{"compound": "Bi₂Sn₂TiZr", "space_group": "P4mm, no. 99", "method": "r2SCAN+D3(BJ)-ATM", "DOS near EF (about ±0.2 eV) [states/eV per atom]": 0.485}
{"compound": "Gd₃OSc", "space_group": "Pm3̄m, no. 221", "method": "HSE06 hybrid DFT", "remark": "not the ground state", "total magnetic moment per atom [μB/atom]": 4.9}